Simulation summary

r2SCAN meta-GGA run on GdZnAsO [P4/nmm, tetragonal], (101) face, terminated by As over ZnO, from the bulk band edges finished: ionization potential = 4.85 eV
HSE06 hybrid DFT run on ordered Mg0.25Zn0.75S [Pm, monoclinic], (011) face, terminated by MgZnS2 over Zn2S2, from the bulk band edges finished: ionization potential = 6.57 eV
r2SCAN meta-GGA run on Sr14Al8Ge3 [R-3], (0001) surface, ending in half a plane of Sr over Al, from the bulk band edges finished: ionization potential = 2.66 eV
r2SCAN meta-GGA run on Ba2InAlO5 [P63/mmc, hexagonal], (10-10) face, terminated by a half layer of O over Ba3In2O2, 4 O and Ba2Al4O4, from the bulk band edges finished: ionization potential = 5.32 eV
r2SCAN meta-GGA run on enargite (Cu3AsS4), (100) face, terminated by CuAsS2 over Cu2S2, from the bulk band edges finished: ionization potential = 5.58 eV
r2SCAN meta-GGA run on lead fluoride sulfate [C2/c, monoclinic], (001) face, terminated by Pb over O, from the bulk band edges finished: ionization potential = 5.85 eV
HSE06 hybrid DFT run on BTO [Amm2, orthorhombic], (100) face, terminated by TiO2 over BaO, from the bulk band edges finished: ionization potential = 7.36 eV
r2SCAN meta-GGA run on antiperovskite Ca3PbO [Pm-3m, cubic], (110) face, terminated by a half layer of Ca over CaPbO, from the bulk band edges finished: ionization potential = 1.80 eV
HSE06 hybrid DFT run on W11MoO36 [Pmmm, orthorhombic], (001) face, terminated by a half layer of O over MoO, from the bulk band edges finished: ionization potential = 8.87 eV
r2SCAN meta-GGA run on half-Heusler TiRhSb [F-43m], (110) surface, ending in TiRhSb over TiRhSb, from the bulk band edges finished: ionization potential = 4.46 eV
r²SCAN+rVV10 run on ordered AgIn0.5Ga0.5Se2 [I-4, tetragonal], (101) face, terminated by Ag over Se and Ag, from the bulk band edges finished: ionization potential = 5.50 eV
HSE06 hybrid DFT run on Y3Si2O8Cl [Pnma, orthorhombic], (010) face, terminated by a half layer of YCl over O, from the bulk band edges finished: ionization potential = 7.10 eV